First-principles data

* Ho2Cu2In (P4/mbm, tetragonal): r²SCAN absorptive part of the interband relative permittivity at 3 eV 12, absorptive part of the interband relative permittivity at 5 eV 5.8
* CaYPd4Ge2 (P-6m2): r²SCAN absorptive part of the interband relative permittivity at 0.5 eV 39, absorptive part of the interband relative permittivity at 0.75 eV 27, absorptive part of the interband relative permittivity at 1 eV 12, absorptive part of the interband relative permittivity at 1.25 eV 8.3, absorptive part of the interband relative permittivity at 1.5 eV 6.4, absorptive part of the interband relative permittivity at 2 eV 6.1